DD-r2SCAN predicts that the Al_Hf-W_Hf complex in ordered Hf0.5Zr0.5O2 (Pc) (atomically ordered alloy, global-minimum geometry for each charge state q) (remark: not checked against measurements) has a defect relaxation volume for q = 0 of -7.1 Å³.

r2SCAN meta-GGA predicts that the Ge_Al-V_Al complex in AlAs (at the global minimum of its migration energy profile) (remark: not checked against measurements) has a ΔV_rel (q = -2, E_F = E_V) of -10.9 Å³ and an Ω_rel for q = -2 with E_F at the conduction-band minimum of -4.6 Å³.

r2SCAN meta-GGA gives Re on the Sn site in rutile SnO2 (P42/mnm) (most stable configuration of each charge state) (remark: not checked against measurements) a ΔV_rel (q = +1, E_F = E_V) of -4.1 Å³ and an Ω_rel for q = +1 with E_F at the conduction-band minimum of 4.5 Å³.

HSE06 hybrid DFT gives the Al_Si-F_i complex in 4H-SiC (most stable geometry for each charge state) (remark: not checked against measurements) a defect relaxation volume for q = 0 of 12.6 Å³, a slope of the defect formation energy versus biaxial strain in the (001) plane (tensile positive) for charge state 0 of -183 meV/%, a strain derivative of the defect formation energy for uniaxial stress along [100] (tensile strain positive), charge state 0, minimum over defect orientations of -74 meV/% and a strain derivative of the defect formation energy for uniaxial stress along [100] (tensile strain positive), charge state 0, maximum over defect orientations of -69 meV/%.

r2SCAN meta-GGA predicts that I trapped at a vacancy of Rh in RhAl (Pm-3m) (I next to 8 Al and 6 Rh) (remark: rough, from a coarse k-mesh) has an Ω_rel of 16.7 Å³.

DD-r2SCAN gives the In_Si-Cr_i complex in Si (most stable geometry for each charge state) a ΔV_rel (q = +1, E_F = E_V) of 18.1 Å³, an Ω_rel for q = +1 with E_F at the conduction-band minimum of 15.4 Å³, a lower bound over defect orientations of the formation energy change per unit tensile biaxial strain in the (001) plane, charge +1, Fermi level at VBM of -163 meV/%, a maximum dE_f/dε over defect orientations for biaxial tensile strain in the (001) plane, q = +1, E_F at the VBM of -100 meV/%, a minimum ∂E_form/∂ε over orientations, uniaxial tension along [110] with lateral relaxation, charge state +1, Fermi level at E_v of -94 meV/% and a strain coefficient of the formation energy (tension positive) for uniaxial loading along [110] with free lateral relaxation, most positive over orientations, charge +1, Fermi level at E_V of -17 meV/%.

DD-r2SCAN gives the Ca_Al-Ca_Al complex in alpha-Al2O3 (most stable geometry for each charge state) (remark: not checked against measurements) a defect relaxation volume for q = 0 of 24.5 Å³, a slope of the defect formation energy versus biaxial strain in the (001) plane (tensile positive) for charge state 0 of -814 meV/%, a strain derivative of the defect formation energy for uniaxial stress along [100] (tensile strain positive), charge state 0, minimum over defect orientations of -352 meV/% and a strain derivative of the defect formation energy for uniaxial stress along [100] (tensile strain positive), charge state 0, maximum over defect orientations of -234 meV/%.

r2SCAN meta-GGA predicts that C trapped at a vacancy of N in MoN (Pnma) (C next to 6 Mo) (remark: rough, from a coarse k-mesh) has an Ω_rel of 1.2 Å³.

r2SCAN meta-GGA predicts that diffusion of interstitial Cl in Ti (P6_3/mmc) (transition state (highest barrier) for (001) in-plane diffusion, Cl surrounded by 6 Ti, host Ti off its lattice positions) (remark: rough, from a coarse k-mesh) has an Ω_rel of 18.3 Å³.

DD-r2SCAN gives the Cd_Ga-Cd_Ga complex in GaP (most stable geometry for each charge state) (remark: the pair may not be bound; not checked against measurements) a ΔV_rel (q = -2, E_F = E_V) of 18.6 Å³, an Ω_rel for q = -2 with E_F at the conduction-band minimum of 24.3 Å³, a lower bound over defect orientations of the formation energy change per unit tensile biaxial strain in the (001) plane, charge -2, Fermi level at VBM of -127 meV/%, a maximum dE_f/dε over defect orientations for biaxial tensile strain in the (001) plane, q = -2, E_F at the VBM of -109 meV/%, a minimum ∂E_form/∂ε over orientations, uniaxial tension along [110] with lateral relaxation, charge state -2, Fermi level at E_v of -62 meV/% and a strain coefficient of the formation energy (tension positive) for uniaxial loading along [110] with free lateral relaxation, most positive over orientations, charge -2, Fermi level at E_V of -49 meV/%.

r2SCAN meta-GGA predicts that the B_i defect in VSi2 (P6_222) (lowest-energy site, B coordinated by 4 Si and 4 V) (remark: rough, from a coarse k-mesh) has an Ω_rel of 7.1 Å³.

HSE06 hybrid DFT gives the Be_C-Mg_C complex in diamond (C) (most stable geometry for each charge state) a ΔV_rel (q = -2, E_F = E_V) of 11.2 Å³, an Ω_rel for q = -2 with E_F at the conduction-band minimum of 9.5 Å³, a biaxial strain coefficient of the formation energy ((001) plane, tensile strain positive) in charge state -2, Fermi energy at the valence-band maximum of -581 meV/%, a minimum ∂E_form/∂ε over orientations, uniaxial tension along [110] with lateral relaxation, charge state -2, Fermi level at E_v of -367 meV/% and a strain coefficient of the formation energy (tension positive) for uniaxial loading along [110] with free lateral relaxation, most positive over orientations, charge -2, Fermi level at E_V of -208 meV/%.

r2SCAN meta-GGA gives diffusion of interstitial C in Re (P6_3/mmc) (highest-energy TS for 3D migration, C neighbors: 4 Re) (remark: rough, from a coarse k-mesh) an Ω_rel of 10.1 Å³.

DD-r2SCAN gives F on O's site next to Zr on Hf's site in monoclinic HfO2 (P21/c) (in its lowest form at each charge) (remark: not checked against measurements) a defect relaxation volume for q = 0 of 3.8 Å³.

HSE06 hybrid DFT predicts that the Mg_Ga-Sn_Ga complex in GaN (most stable geometry for each charge state) (remark: not checked against measurements) has a defect relaxation volume for q = 0 of 8.9 Å³, a slope of the defect formation energy versus biaxial strain in the (001) plane (tensile positive) for charge state 0 of -193 meV/% and a formation energy change per unit tensile strain under [100] uniaxial stress, defect charge 0 of -66 meV/%.

r2SCAN meta-GGA gives the Hf_Y-O_i complex in bixbyite Y2O3 (most stable geometry for each charge state) (remark: not checked against measurements) a ΔV_rel (q = -2, E_F = E_V) of 3.6 Å³ and an Ω_rel for q = -2 with E_F at the conduction-band minimum of -5.1 Å³.

HSE06 hybrid DFT predicts that the Ge_Al-Mg_Al complex in AlN (most stable geometry for each charge state) (remark: not checked against measurements) has a defect relaxation volume for q = 0 of 5.1 Å³, a slope of the defect formation energy versus biaxial strain in the (001) plane (tensile positive) for charge state 0 of -105 meV/%, a strain derivative of the defect formation energy for uniaxial stress along [100] (tensile strain positive), charge state 0, minimum over defect orientations of -42 meV/% and a strain derivative of the defect formation energy for uniaxial stress along [100] (tensile strain positive), charge state 0, maximum over defect orientations of -35 meV/%.

HSE06 hybrid DFT gives vanadium on the Mg site in MgO (most stable geometry for each charge state) (remark: not checked against measurements) a defect relaxation volume for q = 0 of 1.8 Å³.

HSE06 hybrid DFT predicts that the Si_Ge-V_O complex in rutile GeO2 (P4_2/mnm) (most stable geometry for each charge state) (remark: not checked against measurements) has a ΔV_rel (q = +2, E_F = E_V) of -0.2 Å³, an Ω_rel for q = +2 with E_F at the conduction-band minimum of 16.7 Å³, a biaxial strain coefficient of the formation energy ((001) plane, tensile strain positive) in charge state +2, Fermi energy at the valence-band maximum of -20 meV/% and a slope of defect formation energy vs. tensile strain, uniaxial stress along [100], charge +2, Fermi level at the valence band edge of -6 meV/%.

RPBE predicts that the Zr_W-V_W complex in W (at the global minimum of its migration energy profile) (remark: the same calculation in PBEsol missed its lab check) has an Ω_rel of -0.7 Å³.

HSE06 hybrid DFT predicts that the Zn_Cu-V_Cu complex in cuprite Cu2O (most stable geometry for each charge state) (remark: not checked against measurements) has a defect relaxation volume for q = 0 of -17.9 Å³, a minimum dE_f/dε over defect orientations for biaxial tensile strain in the (001) plane, charge state 0 of 10 meV/%, a biaxial strain coefficient of the defect formation energy ((001) plane, tensile positive), highest value over all orientations, charge state 0 of 95 meV/%, a strain derivative of the defect formation energy for uniaxial stress along [110] (tensile strain positive), charge state 0, minimum over defect orientations of 1 meV/% and a strain derivative of the defect formation energy for uniaxial stress along [110] (tensile strain positive), charge state 0, maximum over defect orientations of 63 meV/%.

r2SCAN meta-GGA predicts that Cl at a vacancy of Si near Si on Pd's site in PdSi (Pnma) has a relaxation volume in a 192-site supercell of 15.0 Å³, a d_min(defect–Si) of 2.23 Å and a Q_Bader(Cl), defect atom of -0.67 e.

DD-r2SCAN gives B on Si's site next to Si on Hf's site in HfSiO4 (I41/amd) (in its lowest form at each charge) (remark: the pair may not be bound; not checked against measurements) a ΔV_rel (q = -3, E_F = E_V) of 5.9 Å³, an Ω_rel for q = -3 with E_F at the conduction-band minimum of -5.7 Å³, a biaxial strain coefficient of the formation energy ((001) plane, tensile strain positive) in charge state -3, Fermi energy at the valence-band maximum of -135 meV/%, a minimum ∂E_form/∂ε over orientations, uniaxial tension along [100] with lateral relaxation, charge state -3, Fermi level at E_v of -64 meV/% and a strain coefficient of the formation energy (tension positive) for uniaxial loading along [100] with free lateral relaxation, most positive over orientations, charge -3, Fermi level at E_V of -63 meV/%.

r2SCAN meta-GGA gives interstitial I in RuSi (Pm-3m) (most stable site, I takes a site of Si and pushes that atom out, I next to 8 Ru and 7 Si, host Si displaced off the lattice sites) (remark: rough, from a coarse k-mesh) an Ω_rel of 38.4 Å³.